PBEsol run on rhombohedral Ag₂PbSnCl₆ (silver lead tin chloride) (R3, rhombohedral) finished: softest optical mode frequency at q = 0 (negative if unstable) = 36.61 cm-1, ε∞ (isotropic average) = 4.698, zero-frequency electronic refractive index (directional average) = 2.167, Δn (ne − no) = -0.057
PET-OMAD-S (machine-learned potential) run on Ag5In (P-62m) finished: stiffness matrix element C44 = 26.95 GPa, ν_VRH = 0.378, longitudinal sound velocity vl (polycrystalline) = 3.697 km/s, shear sound speed (polycrystalline) = 1.638 km/s, Debye temperature from elastic constants = 212.7 K
SCAN run on rhombohedral intermetallic CrAl₃Ga (R3̄m, rhombohedral) finished: cell volume per atom = 18 Å^3/atom
optB88-vdW run on monoclinic Ga₂SeS₂ (Cm, monoclinic) (remark: doubtful: it includes the strain energy of another functional's geometry) finished: energy relative to the composition-weighted average of Ga₂S₃ and Ga₂Se₃ in their Cm forms = 4.130 meV/atom
HSE06 run on Ti2ZnGa (P4/mmm) finished: stiffness matrix element C13 = 104.1 GPa, stiffness matrix element C33 = 156.4 GPa, stiffness matrix element C44 = 110.0 GPa, ν_VRH = 0.313, longitudinal sound velocity vl (polycrystalline) = 5.560 km/s, shear sound speed (polycrystalline) = 2.901 km/s
PBEsol run on LaAu4ZnIn (I-4m2) finished: softest optical mode frequency at q = 0 (negative if unstable) = 19.97 cm-1, phonon-limited basal-plane resistivity at 300 K = 22.11 μΩ·cm, phonon contribution to the c-axis resistivity at 300 K = 26.28 μΩ·cm, electron-phonon interaction constant lambda = 0.460, electron mean free path (EMFP) at 300 K = 6.883 nm
HSE06 run on triclinic ordered AgInSe₀.₅S₀.₅Te (P1, triclinic) finished: softest optical mode frequency at q = 0 (negative if unstable) = 32.10 cm-1
PET-OMat-S (machine-learned potential) run on SnGe4 (Imma) (remark: without LO-TO splitting) finished: highest phonon wavenumber at q = 0 (without LO–TO splitting) = 260 cm-1